Computed values

r2SCAN+rVV10 run on monoclinic La₄IrAsSe₂ (space group P2/m, #10) finished: shear modulus = 29.2 GPa, Young's modulus = 76.7 GPa, Poisson ratio = 0.32, density = 7.15 g/cm³, hydrostatic bulk modulus = 68.8 GPa, universal anisotropy index = 1.0
DFT (r2SCAN) run on orthorhombic Tm₅Pd₂In₄ (space group Pbam, #55) finished: shear modulus = 40.5 GPa, Young's modulus = 103 GPa, Poisson ratio = 0.28, density = 9.85 g/cm³, hydrostatic bulk modulus = 76.9 GPa, universal anisotropy index = 0.41
DFT (r2SCAN) run on cubic ordered Hf₀.₅Ti₀.₅Zn₂ (space group F4̄3m, #216) finished: shear modulus = 77.8 GPa, Young's modulus = 192 GPa, Poisson ratio = 0.23, density = 8.73 g/cm³, hydrostatic bulk modulus = 120 GPa, universal anisotropy index = 0.01
r2SCAN+rVV10 run on rhombohedral Ti₃NbS₈ (space group R3̄m, #166) finished: shear modulus = 22.5 GPa, Young's modulus = 57.4 GPa, Poisson ratio = 0.27, density = 3.44 g/cm³, hydrostatic bulk modulus = 33.6 GPa, universal anisotropy index = 11